Simulation summary

crystal  case  theory  remark  result
(001) silicon with a Si2N2O overlayer  Si dangling bond (backed by three Si, a centre of the Pb family) near the interface, 0.8 Å into the Si from interface 1, total charge 0, reaction: Si• + HF → Si-F + H  HISS  one path at one site in one model; the released atom ends up bonded, not free; an end point may not be fully relaxed; not checked against measurements  energy at the top of the minimum-energy path relative to the unreacted neutral dangling bond and isolated HF 1.34 eV; relative energy of the final state (zero: separated neutral dangling bond and HF gas molecule) -0.78 eV; reaction energy ΔEr with non-interacting reactants and non-interacting products 0.47 eV
germanium dangling bond with two Ge neighbors and one O neighbor, near the interface between Ge(001) and Al2O3  0.3 Å into the Ge from interface 2, the lower (001) face of Ge against Al2O3, total charge 0, reaction: Ge• + HF → Ge-F + H  RPBE  one path at one site in one model; the released atom ends up bonded, not free; a doubtful saddle; no saddle lies above both ends; not checked against measurements  energy at the top of the minimum-energy path relative to the unreacted neutral dangling bond and isolated HF 0.71 eV
dangling bond on an As atom back-bonded to two Ga atoms close to the As-terminated GaAs(001)/Al2O3 interface  0.7 Å into the GaAs from interface 1, the upper As-terminated (001) face of GaAs against Al2O3, total charge 0, reaction: among the atoms of As• + HF, a step that breaks As-As, O-Al and F-H and forms As-H, As-As and Al-F  HSE06  one path at one site in one model; a more direct path may be much lower; an end point may not be fully relaxed; may include a change elsewhere in the stack; not checked against measurements  energy at the top of the minimum-energy path relative to the unreacted neutral dangling bond and isolated HF 0.25 eV
a Si dangling bond (backed by three Si) near the interface of HfO2 on Si(001)  0.6 Å into the Si from interface 1, the upper (001) face of Si against HfO2, total charge 0, reaction: among the atoms of Si• + HF, a step that breaks Si-Si, Hf-F and O-H and forms Si-F, Si-H and O-Hf  r2SCAN  one path at one site in one model; a more direct path may be much lower; an end point may not be fully relaxed; more than one step, with one saddle converged; not checked against measurements  energy at the top of the minimum-energy path relative to the unreacted neutral dangling bond and isolated HF 0.44 eV
a Ge dangling bond (backed by two O and one Ge) near the interface of GeO2 on Ge(001) (model 2)  1.1 Å into the amorphous GeO2 from interface 1, total charge 0, reaction: Ge• + HF → Ge-F + H  HSE06  one path at one site in one model; a route with other bond changes is lower; an end point may not be fully relaxed; more than one step, with one saddle converged; not checked against measurements  energy at the top of the minimum-energy path relative to the unreacted neutral dangling bond and isolated HF 1.80 eV
near-interface Ga dangling bond with three N back-bonds at Al2SiO5/GaN(0001)  0.9 Å into the GaN from interface 1, the Ga face, (0001), of GaN against Al2SiO5, total charge 0, reaction: Ga• + HF → Ga-F + H  RPBE  one path at one site in one model; not checked against measurements  energy at the top of the minimum-energy path relative to the unreacted neutral dangling bond and isolated HF 2.01 eV; relative energy of the final state (zero: separated neutral dangling bond and HF gas molecule) 1.44 eV; reaction energy ΔEr with non-interacting reactants and non-interacting products 1.10 eV
Si₂Ge≡Si• centre near the HfO2/SiO2/Si0.75Ge0.25(001) interface, Si0.75Ge0.25 pseudomorphically strained to Si  0.4 Å into the Si0.75Ge0.25 from interface 1, the upper (001) face of Si0.75Ge0.25 against SiO2, total charge 0, reaction: among the atoms of Si• + HF, a step that breaks Ge-Si, Hf-F and O-H and forms Si-F and Si-H  RPBE  one path at one site in one model; a more direct path may be much lower; not checked against measurements  energy at the top of the minimum-energy path relative to the unreacted neutral dangling bond and isolated HF 1.18 eV